Computed values

Within r2SCAN meta-GGA, ZrTiSb₂ (P2₁) is found to have a unit cell dimension a of 5.542 Å, a cell length b of 5.553 Å, a c of 5.545 Å, a ρ_calc of 7.446 g/cm3, a mean nearest-neighbour distance of 2.862 Å and an angle between the a and c axes of the conventional cell of 90.34 degrees.
I incorporated on the Se sublattice in MgHg₃Se₄ (P4̄3m) (1 out of 16) was studied in r2SCAN meta-GGA, where its unit cell dimension a equals 6.188 Å, its average of the 4 shortest interatomic distances from the doping site equals 3.100 Å and its relative change in mean atomic volume equals 3.005 %.
Co incorporated on the Ir sublattice in Ti₂Ir₂Au (P4/mbm) (1 out of 12) was studied in r2SCAN meta-GGA, where its unit cell dimension a equals 7.325 Å, its c equals 2.931 Å, its average of the 11 shortest interatomic distances from the doping site equals 2.675 Å and its relative change in mean atomic volume equals -1.053 %.
Fe incorporated on the Co sublattice in Rb₂RhCo₂S₄ (Fmmm) (1 out of 8) was studied in HSE06 hybrid DFT, where its unit cell dimension a equals 5.829 Å, its cell length b equals 10.13 Å, its c equals 14.33 Å, its average of the 4 shortest interatomic distances from the doping site equals 2.255 Å and its relative change in mean atomic volume equals 0.310 %.
Ge incorporated on the Ga sublattice in Ga₂TaSbO₈ (Cmmm) (1 out of 8) was studied in r2SCAN meta-GGA, where its unit cell dimension a equals 6.440 Å, its cell length b equals 6.573 Å, its c equals 6.139 Å, its average of the 6 shortest interatomic distances from the doping site equals 1.919 Å and its relative change in mean atomic volume equals 0.079 %.
Within r2SCAN meta-GGA, W incorporated on the Nb sublattice in SrNbIr₂Al (I4̄m2) (1 out of 5) is found to have a unit cell dimension a of 4.268 Å, a c of 10.97 Å, an average of the 4 shortest interatomic distances from the doping site of 2.529 Å and a relative change in mean atomic volume of -0.507 %.
Pt incorporated on the Au sublattice in TiAu₂ (I4/mmm) (1 out of 18) was studied in r2SCAN meta-GGA, where its unit cell dimension a equals 3.432 Å, its c equals 8.541 Å, its average of the 10 shortest interatomic distances from the doping site equals 2.801 Å and its relative change in mean atomic volume equals -0.620 %.
Cu₃AsTe₄ (Pmn2₁) was studied in r2SCAN meta-GGA, where its unit cell dimension a equals 8.416 Å, its cell length b equals 7.235 Å and its c equals 6.949 Å.
Within r2SCAN meta-GGA, Mg substituting for Na in Rb2NaInF6 (Fm-3m) (1 in 4) is found to have a unit cell dimension a of 8.623 Å, an average of the 6 shortest interatomic distances from the doping site of 2.062 Å and a relative change in mean atomic volume of -1.214 %.
Within DFT (PBEsol), Na₄Tl₁₂TeBr₁₅ (Imm2) is found to have a unit cell dimension a of 12.71 Å, a cell length b of 18.04 Å and a c of 9.172 Å.
Li substituting for Hg in Cu2HgSnTe4 (I-42m) (1 in 5) was studied in r2SCAN meta-GGA, where its unit cell dimension a equals 6.233 Å, its c equals 12.34 Å, its average of the 4 shortest interatomic distances from the doping site equals 2.745 Å and its relative change in mean atomic volume equals -1.204 %.
Mn2Au3Al (P4mm) was studied in r2SCAN meta-GGA, where its unit cell dimension a equals 3.436 Å, its c equals 8.400 Å, its ρ_calc equals 12.19 g/cm3, its mean nearest-neighbour distance equals 2.707 Å and its minimum interatomic distance equals 2.684 Å.
PtNiO₂ (R3̄m) was studied in DFT (PBEsol) (remark: not the ground state), where its unit cell dimension a equals 2.847 Å, its c equals 17.86 Å, its ρ_calc equals 11.35 g/cm3, its mean nearest-neighbour distance equals 1.939 Å and its minimum interatomic distance equals 1.929 Å.
Within r2SCAN+D3(BJ), Sb incorporated on the Se sublattice (site 1 of 6) in TaWSSe₃ (Cm) (1 out of 12) is found to have a unit cell dimension a of 27.01 Å, a cell length b of 3.309 Å, a c of 5.722 Å, an average of the 3 shortest interatomic distances from the doping site of 2.901 Å and a relative change in mean atomic volume of 0.814 %.
Sn incorporated on the Ca sublattice (site 2 of 2) in Ca₃V₂O₈ (C2/m) (1 out of 12) was studied in HSE06 hybrid DFT, where its unit cell dimension a equals 10.13 Å, its cell length b equals 5.543 Å, its c equals 6.758 Å, its average of the 6 shortest interatomic distances from the doping site equals 2.552 Å and its relative change in mean atomic volume equals 2.554 %.
InAlSe₂ (R3m) was studied in DFT (PBEsol), where its unit cell dimension a equals 3.713 Å, its c equals 22.68 Å, its ρ_calc equals 5.513 g/cm3, its mean nearest-neighbour distance equals 2.721 Å and its minimum interatomic distance equals 2.561 Å.
Within DFT (PBEsol), a (101)-oriented film of Nb₈Ru (thickness ≈ 9 Å, indexed as {310} in the underlying cubic cell) is found to have a unit cell dimension a of 9.711 Å, a cell length b of 10.24 Å, a mean nearest-neighbour distance of 2.641 Å and a thickness d from the bottommost to the topmost atom of 7.878 Å.
Within r2SCAN meta-GGA, chalcopyrite CdGeAs₂ (I4̄2d) is found to have a unit cell dimension a of 5.984 Å, a c of 11.31 Å, a ρ_calc of 5.494 g/cm3, a mean nearest-neighbour distance of 2.498 Å and a Cd–neighbour distance averaged over the 4 closest atoms of 2.649 Å. In the lab, CdGeAs2 (I-42d) shows a = 5.943, c = 11.217 Å (chalcopyrite, 298 K) and a density of 5.6 g/cm³ (crystalline state).
CdZn₃Se₂Te₂ (R3m) was studied in HSE06 hybrid DFT, where its unit cell dimension a equals 4.269 Å, its c equals 41.81 Å, its ρ_calc equals 5.449 g/cm3, its mean nearest-neighbour distance equals 2.552 Å and its minimum interatomic distance equals 2.465 Å.
Within r2SCAN meta-GGA, Al incorporated on the B sublattice (site 1 of 2) in beta-ZnB₄O₇ (1 out of 16) is found to have a unit cell dimension a of 10.91 Å, a cell length b of 6.520 Å, a c of 5.249 Å, an average of the 4 shortest interatomic distances from the doping site of 1.734 Å and a relative change in mean atomic volume of 2.722 %.
Within r2SCAN meta-GGA, Mg incorporated on the In sublattice in Zr₂AgIn (I4/mmm) (1 out of 8) is found to have a unit cell dimension a of 4.389 Å, a c of 8.661 Å, an average of the 12 shortest interatomic distances from the doping site of 3.083 Å and a relative change in mean atomic volume of -0.110 %.
Within r2SCAN meta-GGA, GeC (P2/m) is found to have a unit cell dimension a of 3.999 Å, a cell length b of 3.273 Å, a c of 5.336 Å, a ρ_calc of 4.339 g/cm3, a mean nearest-neighbour distance of 1.657 Å and a Ge–neighbour distance averaged over the 2 closest atoms of 1.964 Å.
Within r2SCAN meta-GGA, Bi incorporated on the As sublattice in Cu₃AsS₄ (I4̄2m) (1 out of 4) is found to have a unit cell dimension a of 5.300 Å, a c of 10.63 Å, an average of the 4 shortest interatomic distances from the doping site of 2.574 Å and a relative change in mean atomic volume of 3.039 %.
Within r2SCAN meta-GGA, vanadium incorporated on the Ta sublattice in TaRe₃S₄Te₄ (R3m) (1 out of 4) is found to have a unit cell dimension a of 7.087 Å, a c of 18.37 Å, an average of the 3 shortest interatomic distances from the doping site of 2.252 Å and a relative change in mean atomic volume of -0.694 %.